TASK predicts that InGa2Se4 in Imm2 has a computed excess of the least direct gap over the band gap in TASK of 0.19 eV.